| formula | symmetry | case | method | shear modulus μ [GPa] | Young's modulus [GPa] |
|---|---|---|---|---|---|
| orthorhombic GdTiMoN4 | Cmc21 | - | r²SCAN | 138 | 337 |
| rhombohedral LiLa2FeO6 | R-3 | - | r²SCAN | 64.5 | 166 |
| tetragonal InCrTeO6 | P42nm | - | r²SCAN | 96 | 249 |
| wurtzite-stannite copper zinc silicon sulfide | - | - | r²SCAN | 38 | 101 |
| orthorhombic ScCoAs | Pnma | - | r²SCAN | 75 | 191 |
| ZrPdSn | F-43m | - | r²SCAN | 62 | 160 |
| orthorhombic LuZrSn | Pnma | - | r²SCAN | 42 | 108 |
| orthorhombic WO2Cl2 (tungsten dichloride dioxide) | Fmm2 | no spin | r2SCAN+rVV10 | 18.8 | 47.5 |
| tetragonal LuIrBeSi2 | I-4m2 | - | PBE | 71 | 184 |
| tetragonal UOCl4 | I4/m | - | r2SCAN+rVV10 | 13 | 33 |
| monoclinic KHoBeF6 | P21/m | - | r2SCAN+rVV10 | 32 | 81 |
| hexagonal Ba2AuN | P63/mmc | - | r2SCAN+rVV10 | 18.1 | 47.6 |